Computed values

orthorhombic Ta7TiC8 in Pmmm, #47 was studied in GGA-PBE, where its lattice parameter a equals 3.154 angstrom, its lattice constant b equals 4.471 angstrom and its lattice constant c equals 12.61 angstrom.